We ran TPSS on V4WZr [F-43m] and found that its calculated band gap is 0.00 eV.